We ran r2SCAN+rVV10 on CuAu(101) on Nb2O5(100) (B-type pentoxide structure) and found that its vertical distance across the interface is 2.10 angstrom.
We ran r2SCAN+rVV10 on a Tl(0001)/Li₂SiO₃(100) stack and found that its vertical distance across the interface is 2.88 angstrom.
We ran r2SCAN+rVV10 on a Cu₃Au(111)/Sr-terminated SrZrO₃(101) stack and found that its vertical distance across the interface is 2.60 angstrom.
We ran r2SCAN+rVV10 on a W(110)/corundum-type Al₂O₃(112̄0) stack and found that its vertical distance across the interface is 1.63 angstrom.
We ran r2SCAN+rVV10 on Re(0001) on CaO(110) (rock salt structure) and found that its vertical distance across the interface is 2.34 angstrom.
When an Al(001)/tungsten carbide-type TaN(101̄0) stack is calculated with r2SCAN+rVV10, the vertical distance across the interface is 1.90 angstrom.
When a Mg(0001)/baddeleyite-type ZrO₂(1̄11) stack is calculated with r2SCAN+rVV10, the vertical distance across the interface is 1.53 angstrom.
We ran r2SCAN+rVV10 on a Rh(111)/Bi₂O₃(1̄01) stack and found that its vertical distance across the interface is 2.15 angstrom.
We ran r2SCAN+rVV10 on Cu(111) on TiO2(101) (anatase structure) and found that its vertical distance across the interface is 1.99 angstrom.
When a Cu(111)/Ca-terminated CaSnO₃(010) stack is calculated with r2SCAN+rVV10, the vertical distance across the interface is 2.26 angstrom.
When a Ni(111)/Sb₂O₃(100) stack is calculated with r2SCAN+rVV10, the vertical distance across the interface is 2.05 angstrom.
When a Zr(0001)/CoSi(001) stack is calculated with r2SCAN+rVV10, the vertical distance across the interface is 1.91 angstrom.
When a Fe(110)/diamond-type C(111) stack is calculated with r2SCAN+rVV10, the vertical distance across the interface is 1.87 angstrom.
When a Mo(110)/InTaO₄(010) stack is calculated with r2SCAN+rVV10, the vertical distance across the interface is 1.89 angstrom.
We ran r2SCAN+rVV10 on a Fe(110)/KBr(110) stack and found that its vertical distance across the interface is 2.53 angstrom.
We ran r2SCAN+rVV10 on a Co(0001)/Al-terminated Ti₂AlN(0001) stack and found that its vertical distance across the interface is 2.08 angstrom.
When a Sc(0001)/Sn-terminated Zr₂SnC(0001) stack is calculated with r2SCAN+rVV10, the vertical distance across the interface is 2.49 angstrom.
We ran r2SCAN+rVV10 on a Co(0001)/SrO(001) stack and found that its vertical distance across the interface is 2.53 angstrom.
We ran r2SCAN+rVV10 on a La(001)/CaF₂(111) stack and found that its vertical distance across the interface is 2.50 angstrom.
We ran r2SCAN+rVV10 on an In(101)/LaAlO₃(101̄0) stack and found that its vertical distance across the interface is 2.21 angstrom.
When a Ga(010)/corundum-type Al₂O₃(011̄2) stack is calculated with r2SCAN+rVV10, the vertical distance across the interface is 1.93 angstrom.
We ran r2SCAN+rVV10 on an Au(001)/YAlO₃(100) stack and found that its vertical distance across the interface is 2.24 angstrom.
When a Pt(111)/W₂C(111) stack is calculated with r2SCAN+rVV10, the vertical distance across the interface is 1.75 angstrom.
When a Ti(0001)/YF₃(111) stack is calculated with r2SCAN+rVV10, the vertical distance across the interface is 1.55 angstrom.